Computed values

The (V_Si–F_i) defect complex in Si-I (charge 0, spin 1/2, about Cs symmetry, nucleus: Si with 4 Si at 2.36 Å, 5.85 Å from the atom with the most spin, mean of 2 alike) was studied in hybrid DFT (HSE06), where its net spin on the atom (in its Voronoi cell) equals 0.017 electrons, its net s spin on the atom (in its PAW sphere) equals 0.002 electrons and its net p spin on the atom (in its PAW sphere) equals 0.006 electrons.